HSE06 gives a Si vacancy with added 3 H near the interface of pseudomorphic Si0.5Ge0.5 on Si(001) (3.4 Å on the silicon side of interface no. 1) (remark: one site in one model; not checked against measurements) a binding energy (positive if bound) relative to 3 separate atoms of interstitial H 6.8 Å into the Si (Fermi level at the VBM of Si0.5Ge0.5) of 6.37 eV, a binding energy (positive if bound) relative to 3 separate atoms of interstitial H 6.8 Å into the Si (Fermi level at mid-gap of Si0.5Ge0.5) of 6.70 eV and a binding energy (positive if bound) relative to 3 separate atoms of interstitial H 6.8 Å into the Si (Fermi level at the CBM of Si0.5Ge0.5) of 5.19 eV.